ZnCdSe<sub>2</sub> [P-4m2, #115], 300 K by r2SCAN+rVV10 -> κ<sub>ph</sub> 6.6 W m⁻¹ K⁻¹, lattice thermal conductivity κ<sub>l</sub> in the absence of isotopic disorder 6.8 W m⁻¹ K⁻¹, lattice thermal conductivity including grain-boundary scattering (100 nm grains) 3.5 W m⁻¹ K⁻¹, lattice contribution to the thermal diffusivity 4.2 mm²/s, heat capacity at constant volume (C<sub>v</sub>) 1.57 MJ/(m³ K), heat-capacity-weighted relative anharmonic linewidth (% of phonon frequency) 1.9
LaInAs<sub>2</sub>O<sub>8</sub> [I-4, #82], 600 K by r²SCAN -> lattice thermal conductivity along the a axis 1.4 W m⁻¹ K⁻¹, κ<sub>lat</sub> (b axis) 1.4 W m⁻¹ K⁻¹, c-axis lattice thermal conductivity 0.98 W m⁻¹ K⁻¹
Ga<sub>2</sub>Mg<sub>2</sub>S<sub>5</sub> [P-3m1, #164], 300 K by r2SCAN+rVV10 -> lattice thermal conductivity along the a axis 14 W m⁻¹ K⁻¹, κ<sub>lat</sub> (b axis) 14 W m⁻¹ K⁻¹, c-axis lattice thermal conductivity 1.5 W m⁻¹ K⁻¹
NiMg<sub>3</sub>O<sub>4</sub> [Cmmm, #65], 300 K by r2SCAN+U -> lattice thermal conductivity along the a axis 33 W m⁻¹ K⁻¹, κ<sub>lat</sub> (b axis) 29 W m⁻¹ K⁻¹, c-axis lattice thermal conductivity 37 W m⁻¹ K⁻¹
IrRh<sub>2</sub>MgO<sub>6</sub> [R3, #146], 300 K by r²SCAN -> κ<sub>ph</sub> 22 W m⁻¹ K⁻¹, lattice thermal conductivity κ<sub>l</sub> in the absence of isotopic disorder 22 W m⁻¹ K⁻¹, lattice thermal conductivity including grain-boundary scattering (100 nm grains) 11 W m⁻¹ K⁻¹, lattice contribution to the thermal diffusivity 7.6 mm²/s, heat capacity at constant volume (C<sub>v</sub>) 2.87 MJ/(m³ K), heat-capacity-weighted relative anharmonic linewidth (% of phonon frequency) 0.69
SnCd<sub>2</sub>GeAs<sub>4</sub> [I-4, #82], 600 K by r2SCAN+rVV10 -> κ<sub>ph</sub> 3.0 W m⁻¹ K⁻¹, lattice thermal conductivity κ<sub>l</sub> in the absence of isotopic disorder 3.0 W m⁻¹ K⁻¹, lattice thermal conductivity including grain-boundary scattering (100 nm grains) 1.6 W m⁻¹ K⁻¹, lattice contribution to the thermal diffusivity 1.9 mm²/s, heat capacity at constant volume (C<sub>v</sub>) 1.55 MJ/(m³ K), heat-capacity-weighted relative anharmonic linewidth (% of phonon frequency) 3.4
AlGaLi<sub>2</sub>Se<sub>4</sub> [I-4, #82], 600 K by r²SCAN -> κ<sub>ph</sub> 4.4 W m⁻¹ K⁻¹, lattice thermal conductivity κ<sub>l</sub> in the absence of isotopic disorder 4.5 W m⁻¹ K⁻¹, lattice thermal conductivity including grain-boundary scattering (100 nm grains) 2.7 W m⁻¹ K⁻¹, lattice contribution to the thermal diffusivity 2.6 mm²/s, heat capacity at constant volume (C<sub>v</sub>) 1.73 MJ/(m³ K), heat-capacity-weighted relative anharmonic linewidth (% of phonon frequency) 3.3
PdY<sub>2</sub>BaO<sub>5</sub> [P4/mbm, #127], 600 K by r²SCAN -> κ<sub>ph</sub> 1.9 W m⁻¹ K⁻¹, lattice thermal conductivity κ<sub>l</sub> in the absence of isotopic disorder 1.9 W m⁻¹ K⁻¹, lattice thermal conductivity including grain-boundary scattering (100 nm grains) 1.8 W m⁻¹ K⁻¹, lattice contribution to the thermal diffusivity 0.67 mm²/s, heat capacity at constant volume (C<sub>v</sub>) 2.83 MJ/(m³ K), heat-capacity-weighted relative anharmonic linewidth (% of phonon frequency) 7.2
NaEuCu2F8 [I422], at 300 K by r²SCAN -> κ<sub>ph</sub> 2.1 W m⁻¹ K⁻¹, lattice thermal conductivity κ<sub>l</sub> in the absence of isotopic disorder 2.1 W m⁻¹ K⁻¹, lattice thermal conductivity including grain-boundary scattering (100 nm grains) 1.8 W m⁻¹ K⁻¹, lattice contribution to the thermal diffusivity 0.75 mm²/s, heat capacity at constant volume (C<sub>v</sub>) 2.86 MJ/(m³ K), heat-capacity-weighted relative anharmonic linewidth (% of phonon frequency) 4.3
ScCoTe [F-43m, #216], 600 K by r²SCAN -> κ<sub>ph</sub> 7.2 W m⁻¹ K⁻¹, lattice thermal conductivity κ<sub>l</sub> in the absence of isotopic disorder 7.3 W m⁻¹ K⁻¹, lattice thermal conductivity including grain-boundary scattering (100 nm grains) 5.5 W m⁻¹ K⁻¹, lattice contribution to the thermal diffusivity 3.2 mm²/s, heat capacity at constant volume (C<sub>v</sub>) 2.24 MJ/(m³ K), heat-capacity-weighted relative anharmonic linewidth (% of phonon frequency) 1.0
cubic perovskite caesium cadmium fluoride [Pm-3m, #221], 300 K by r²SCAN -> κ<sub>ph</sub> 2.0 W m⁻¹ K⁻¹, lattice thermal conductivity κ<sub>l</sub> in the absence of isotopic disorder 2.1 W m⁻¹ K⁻¹, lattice thermal conductivity including grain-boundary scattering (100 nm grains) 1.8 W m⁻¹ K⁻¹, lattice contribution to the thermal diffusivity 0.96 mm²/s, heat capacity at constant volume (C<sub>v</sub>) 2.14 MJ/(m³ K), heat-capacity-weighted relative anharmonic linewidth (% of phonon frequency) 5.8
SnZn<sub>2</sub>Se<sub>4</sub> [I-42m, #121], 600 K by r2SCAN+rVV10 -> κ<sub>ph</sub> 2.6 W m⁻¹ K⁻¹, lattice thermal conductivity κ<sub>l</sub> in the absence of isotopic disorder 2.7 W m⁻¹ K⁻¹, lattice thermal conductivity including grain-boundary scattering (100 nm grains) 1.8 W m⁻¹ K⁻¹, lattice contribution to the thermal diffusivity 1.6 mm²/s, heat capacity at constant volume (C<sub>v</sub>) 1.62 MJ/(m³ K), heat-capacity-weighted relative anharmonic linewidth (% of phonon frequency) 2.3